antipolar orthorhombic (Pbca) Hf0.5Zr0.5O2 with Gd on 6.25% of the cation sites and compensating vacancies on 1.56% of the O sites, clamped to the polar phase's (001) plane at +2% biaxial strain, in its own lowest orientation, one quasi-random Hf15Zr15Gd2O63 cell | r²SCAN (remark: not checked against measurements) | shortest pseudocubic lattice parameter 4.972 Å | intermediate pseudocubic lattice constant 5.172 Å | longest cell edge in the pseudocubic setting 5.390 Å
charge-compensated La-doped tetragonal Hf0.75Zr0.25O2 (P42/nmc) with La on 6.25% of cation sites and vacancies on 1.56% of O sites, no applied stress, one SQS realization with cell contents Hf23Zr7La2O63 | DFT-LDA (remark: not checked against measurements; the tetragonal cell is distorted, and is tetragonal only on average) | shortest pseudocubic lattice parameter 5.064 Å | intermediate pseudocubic lattice constant 5.065 Å | longest cell edge in the pseudocubic setting 5.124 Å
ZrO2:Zn (Pca2₁, 3.12% cation-site substitution, 1.56% of O sites vacant for charge balance), Zr31ZnO63 SQS supercell, one configuration, matched to the polar phase's (001) plane at 0% biaxial strain, own lowest-energy orientation | r2SCAN+rVV10 (remark: not checked against measurements) | shortest pseudocubic lattice parameter 5.058 Å | intermediate pseudocubic lattice constant 5.095 Å | longest cell edge in the pseudocubic setting 5.264 Å
antipolar orthorhombic Pbca HfO2 with a gadolinium cation fraction of 6.25% and a compensating oxygen-vacancy concentration of 1.56% of O sites, Hf30Gd2O63 SQS supercell, one configuration, matched to the polar phase's (001) plane at -1% biaxial strain, own lowest-energy orientation | DFT-LDA (remark: not checked against measurements) | shortest pseudocubic lattice parameter 4.946 Å | intermediate pseudocubic lattice constant 5.060 Å | longest cell edge in the pseudocubic setting 5.147 Å